BiIn2Se4 (P4/nnc), N on Se's site, in the growth that favours it most; r2SCAN+rVV10 with HSE06 band edges (remark: further charges may be stable); formation energy with Fermi level at valence band top (charge +1) 2.74 eV; formation energy with Fermi level at valence band top (charge -1) 3.86 eV